DFT results

1. dissociation of adsorbed BH₃ into adsorbed BH₂ and H on (CH₃)₃CN-precovered Mo(110) (1.7 (CH₃)₃CN per nm²), surface cell area 1.75 nm²: RPBE//rev-vdW-DF2 Ea from the adsorbed reactant 0.33 eV, reverse activation barrier from the separately adsorbed products 0.62 eV
2. the reaction RuCp2* → Ru(cyclo[CCHCHCHCH])(Cp)* + H* on Ru(0001) precovered with 1.3 (Cp) per nm², 1.59 nm² cell: optB88-vdW//rev-vdW-DF2 (remark: the same calculation in rev-vdW-DF2 missed its lab check on clean surfaces' barriers) Ea from the adsorbed reactant 0.33 eV